[HISS] interstitial O atom in the vicinity of the a-ZrO2/a-Al2O3 interface, 4.3 Å into the amorphous ZrO2 from interface 1, bonded to 1 O + 2 Zr at charge +2, bonded to 3 Zr at charge -2 (remark: one site in one model; its depth differs with its charge; the same calculation in HSE06 missed its lab check): Fermi level above the amorphous ZrO2 VBM at which charge states 0 and -2 have equal formation energy = 2.63 eV